Relaxed structures from a DFT study of the gas-phase ligand exchange Sn(C2H5)Cl3 + Zn(C2H5)2 → Sn(C2H5)2Cl2 + Zn(C2H5)Cl

They can include metastable forms and fragments. Learned potentials proposed many of the starting structures.

The products' complex (6 C, 3 Cl, 15 H, 1 Sn and 1 Zn atoms, singlet), relaxed in ωB97X-D3(BJ):
26
pbc="F F F"
Sn -0.162 0.797 1.667
C -1.697 0.084 2.93
H -1.37 -0.884 3.335
H -1.754 0.811 3.755
C -3.031 -0.036 2.194
H -2.966 -0.761 1.368
H -3.349 0.93 1.771
H -3.822 -0.378 2.88
Cl -0.19 -2.071 0.81
Cl -0.252 3.121 2.056
Cl -0.998 0.944 -0.589
Zn -0.194 -1.303 -1.254
C 1.926 0.482 1.529
H 2.149 -0.496 1.978
H 2.369 1.267 2.161
C 2.453 0.575 0.098
H 2.173 1.524 -0.384
H 3.551 0.499 0.082
H 2.072 -0.246 -0.533
C 0.17 -1.446 -3.168
H -0.736 -1.833 -3.665
H 0.949 -2.212 -3.326
C 0.592 -0.111 -3.799
H 0.78 -0.207 -4.882
H 1.516 0.285 -3.344
H -0.182 0.664 -3.67

The reactants' complex (6 C, 3 Cl, 15 H, 1 Sn and 1 Zn atoms, singlet), relaxed in ωB97X-D3(BJ):
26
pbc="F F F"
Sn -0.652 1.182 -1.33
C -1.169 -0.464 -2.544
H -2.053 -0.132 -3.109
H -1.475 -1.279 -1.874
C -0.015 -0.864 -3.464
H -0.314 -1.708 -4.105
H 0.87 -1.177 -2.889
H 0.288 -0.036 -4.123
Cl -1.143 3.147 -2.425
Cl -1.748 1.354 0.694
Cl 1.593 1.357 -0.829
Zn 0.644 -0.182 1.707
C 1.104 1.127 3.087
H 1.965 0.745 3.666
H 0.261 1.149 3.802
C 1.399 2.552 2.596
H 2.279 2.582 1.933
H 0.556 2.97 2.022
H 1.598 3.247 3.431
C 0.254 -1.727 0.544
H 1.016 -2.49 0.791
H 0.458 -1.492 -0.516
C -1.145 -2.342 0.697
H -1.324 -2.686 1.729
H -1.302 -3.216 0.038
H -1.946 -1.616 0.474
